r²SCAN gives Ba2SiSb4 in C2/m a volume of 35 Å³/atom. r²SCAN predicts that CsNbWO6 (cesium niobium tungsten oxide) in Cc has an electronic contribution to the dielectric constant of 4.61, a lowest zone-center optical phonon frequency of 40 cm^-1, a wavenumber of the highest vibrational mode at the Brillouin zone center with TO–LO splitting of 968 cm^-1 and a mean polar phonon frequency of 93 cm^-1. PBEsol with the gap of HSE06, with independent particles gives Bi2PdO4 (bismuth palladium oxide) in P4/ncc (gap: HSE06, wavelength: 193, period: 100, width: 30, height: 150) a n (film, λ = 193 nm) of 2.78 and a film extinction coefficient at 193 nm of 1.70. TASK gives CaMg2P2 (calcium magnesium phosphide) in P-3m1 a calculated difference between the minimum direct gap and the fundamental gap with the TASK functional of 1.02 eV. HSE gives Sm3IrO7 (samarium iridium oxide) in P212121 (remark: 4f levels left out) a calculated smallest valence-to-conduction band separation at the same k-point of 1.68 eV. r²SCAN+rVV10 gives AgSn2Sb3 in Cc a bulk elastic modulus of 47 GPa. r²SCAN gives Ni4BeSi in P4/mmm a volume of 10 Å³/atom. r²SCAN predicts that Mg7Cd3Se2S8 in P3m1 has a formation energy from the elements of -1.4 eV per atom. r²SCAN+rVV10 with the gap of HSE06, with independent particles gives BeWN2 (beryllium tungsten nitride) in P63mc a n_max at 1550 nm of 3.37. r²SCAN+rVV10 gives BaIn2SnTe4 in P-421c a D_calc of 6.12 g/cm^3, an energy above the convex hull of competing phases of 148 meV/atom, a cohesive energy (E_coh) of 3.32 eV per atom and a DOS(EF) of 0.23 per eV per atom. r²SCAN+rVV10 predicts that Rh3AgIn4 in Im-3m has a net spin moment of 0.0 Bohr magnetons per atom. rev-vdW-DF2 gives NaWN2 (sodium tungsten nitride) in R-3m a net spin moment of 0.0 Bohr magnetons per atom. r²SCAN+rVV10 predicts that CaGe2P2 in R-3m has a D_calc of 4.02 g/cm^3, a cohesive energy (E_coh) of 3.99 eV per atom and a DOS(EF) of 0.068 per eV per atom. anisotropic Eliashberg theory in r²SCAN gives Ti2Ge (titanium germanide) in I4/mmm an anisotropic Migdal–Eliashberg critical temperature Tc calculated with r²SCAN of 7.7 K. r²SCAN predicts that the (01-15) facet of VB3 (vanadium boride) in R-3m has a surface energy σ of 2.9 J/m². r²SCAN predicts that D023 hafnium trialuminide in I4/mmm has a D_calc of 6.39 g/cm^3, an energy above the convex hull of competing phases of -55 meV/atom, a cohesive energy (E_coh) of 4.72 eV per atom and a DOS(EF) of 0.27 per eV per atom. In experiments on it, the density is 6.31 g/cm³ (X-ray). r²SCAN+U with independent particles and r²SCAN+U's gap, where absorption reaches 1 per μm predicts that CaYNbVO6 in Pc (gap: own, wavelength: 589, thickness: 30) has an optical absorption edge taken at α = 1 μm⁻¹ of 1.25 eV. r²SCAN gives the (0 0 1) facet of Tl2Ca2O5 (thallium calcium oxide) in Cmcm a surface energy σ of 1.0 J/m². r²SCAN+rVV10 predicts that the (110) surface of Ti6PbTe in Pm-3 has a surface energy σ of 1.7 J/m². r²SCAN predicts that Na3LuAt6 in C2/m has a D_calc of 5.98 g/cm^3 and an energy above the convex hull of competing phases of 11 meV/atom. r²SCAN predicts that ScTiN2 in P4/mmm has a D_calc of 4.83 g/cm^3, an energy above the convex hull of competing phases of 38 meV/atom and a DOS(EF) of 0.28 per eV per atom. r²SCAN gives Cu2AuVSe4 (copper gold vanadium selenide) in P31 a D_calc of 6.14 g/cm^3, an energy above the convex hull of competing phases of 38 meV/atom and a cohesive energy (E_coh) of 3.73 eV per atom. optB88-vdW predicts that PtSn3S8 (platinum tin sulfide) in P-3m1 has a calculated smallest valence-to-conduction band separation at the same k-point of 1.33 eV. r²SCAN gives the (1 0 0) facet of Th3P4-type Th3As4 a surface energy σ of 1.2 J/m². r²SCAN predicts that the (11-22) facet of Zr3Ta2Ge3 (zirconium tantalum germanide) in P63/mcm has an electron work function of 3.9 eV. r²SCAN+rVV10 gives Zn(C2H3O2)2·2H2O in C2/c a bulk elastic modulus of 19 GPa. r²SCAN+U predicts that LiV2O2F in P-3m1 has an elastic shear modulus of 25 GPa and an E-modulus of 68 GPa. HSE predicts that AlHfBO5 in C2/c has a calculated smallest valence-to-conduction band separation at the same k-point of 5.78 eV and a calculated band gap with SOC of 5.77 eV. G0W0@r²SCAN predicts that CdIn3Sn2 intermetallic in P4/mmm (start: r²SCAN) has a τe at 2 eV (G₀W₀) of 11.1 fs, an inelastic mean free path (IMFP) of 2 eV electrons from G₀W₀ of 13.5 nm, a hot-hole lifetime at 2 eV (G0W0) of 10.1 fs, an inelastic mean free path (IMFP) of 2 eV holes from G₀W₀ of 11.0 nm and an inelastic mean free path (IMFP) of 5 eV electrons from G₀W₀ of 2.7 nm. r²SCAN gives LiIn3Se4 in Pm-3m an ω_log (r2SCAN) of 12.1 meV, a r2SCAN London penetration depth λL in the clean limit of 44 nm, a clean-limit coherence length (r2SCAN) of 761 nm, a Fermi-surface variation of the superconducting energy gap Δ calculated with r2SCAN of 22 % and a r2SCAN-calculated λ × mean-squared phonon energy of 94 meV². r²SCAN predicts that NaBa3RuS6 (sodium barium ruthenium sulfide) in R-3c has a formation energy from the elements of -1.6 eV per atom. r²SCAN+rVV10 gives Hg2CdZnSeS3 in P1 a net spin moment of 0.0 Bohr magnetons per atom.